When the neutral magnesium vacancy (V_Mg) (next to 10 Mg and 2 Y) in Mg14 Mn1 Y1 (P-6m2) (32-atom cell) is calculated with BEEF-vdW, the density of states within about 0.4 eV of the Fermi energy is 0.583 states/eV per atom, the degree of spin polarisation around EF is -12.60 %, the net spin magnetic moment per cell is 8.156 Bohr magnetons and the largest single-site spin moment (m_max) is 3.810 Bohr magnetons.

When As1 Ga1 Mg1 (C2) is calculated with DFT (r2SCAN), the volume per atom is 22.4 Å^3/atom.

We ran DFT (PBEsol) on V7Mo (R-3m) and found that its density of states within about 0.4 eV of the Fermi energy is 1.445 states/eV per atom.

We ran DFT (PBEsol) on the neutral germanium vacancy (V_Ge) (site 3 of 6) in Ge6 S1 Sn1 Te6 (Cm) (42-atom cell, from the pure elements) (remark: doubtful) and found that its E_f is 0.72 eV.

When a (11-20)-oriented surface of Co1 Fe3 Mn3 (R3m) (3.6 Å film) is calculated with DFT (PBEsol) (remark: not the ground state; doubtful), the surface formation energy is 3.11 J m-2.

We ran LC-ωPBE on Ga2 S2 Se3 (Cm) (remark: doubtful: it includes the strain energy of another functional's geometry) and found that its excess enthalpy over a mechanical mixture of I4/m Ga2Se5 and I4/m Ga2S5 is -74.08 meV per atom.

We ran MACE-MPA-0 (machine-learned potential) on Fe2 Ni1 W1 (P4/mmm) and found that its volume per atom is 11.8 Å^3/atom.

When a (110) thin film of Cu1 La3 O6 (about 10 Å thick (on the ordered crystal's own axes), with S for the outermost O) is calculated with DFT (PBEsol), the ionization potential is 5.67 eV.

When the (110) surface of V4Cr5 (I4/mmm) (18.3 Å film) is calculated with hybrid DFT (HSE06), the density of states within about 0.2 eV of the Fermi energy is 0.645 states/eV per atom.

When the (100) surface of HgZnSeTe (Pmn21) (4.3 Å film) is calculated with TM (remark: doubtful: it includes the strain energy of another functional's geometry), the surface formation energy is 0.23 J m-2.

We ran DFT (r2SCAN) on Au2 Ca4 Sr1 (P2_1/m) and found that its volume per atom is 32.7 Å^3/atom.

When the neutral oxygen vacancy (V_O) (site 1 of 4) in O6 Pb3 Ru1 (Cmc2_1) (40-atom cell) is calculated with r2SCANh, the theoretical max. energy gap near EF is 1.629 eV, the theoretical E_LUMO − E_HOMO is 1.629 eV, the net spin magnetic moment per cell is 8 Bohr magnetons and the largest single-site spin moment (m_max) is 1.073 Bohr magnetons.

We ran PET-MAD-S 1.6+D3(BJ) (machine-learned potential) on a two-dimensional crystal of Ca1 I6 Sr2 (C2/m) (1 layer) and found that its cleavage energy is 0.17 J m-2.

We ran SOGGA on a neutral C interstitial in Fe13Si3 (Pm-3m) (32-atom cell) and found that its density of states within about 0.4 eV of the Fermi energy is 0.844 states/eV per atom, its degree of spin polarisation around EF is 10.49 %, its net spin magnetic moment per cell is 44.99 Bohr magnetons and its largest single-site spin moment (m_max) is 2.499 Bohr magnetons.

When Co2 Er1 Ge2 (I4/mmm) is calculated with DFT (PBEsol), the volume per atom is 15.2 Å^3/atom.

When Hg3ZnSe4 (I-42m) is calculated with DFT (r2SCAN), the a is 6.052 Å, the lattice constant c is 12.08 Å, the mass density is 7.381 g cm⁻³, the ⟨dNN⟩ is 2.542 Å and the shortest interatomic distance is 2.462 Å.